Calculated properties

Q: What does PW91 give for SbFeO3 (R3c) (ferromagnetically ordered)?
A: The N(E) within ~0.2 eV of E_F is 0.713 states/eV per atom, the spin polarization around the Fermi energy is -65.19 % and the maximum atom-resolved spin moment is 2.080 μ_B.

Task: estimate the optB88-vdW result for ordered Zr0.5Ti0.5Si (Pmmm) (external pressure of 12 GPa).
Answer: volume per atom 15 Å³ per atom

Q: What does DFT-PBE give for IrPt2NiSi4 (iridium platinum nickel silicide) (Pm) (external pressure of 4 GPa)?
A: The a-axis lattice constant is 5.408 Å, the b lattice parameter is 3.503 Å, the unit-cell edge length c is 5.957 Å, the density is 11.09 g/cm3, the average distance from each atom to its closest neighbor is 2.384 Å and the shortest Pt–X distance (X in the first shell) is 2.357 Å.

Q: What does DFT-PBE give for ordered HfTa0.5Nb0.5C2 (P2/m)?
A: The N(E) within ~0.4 eV of E_F is 0.295 states/eV per atom.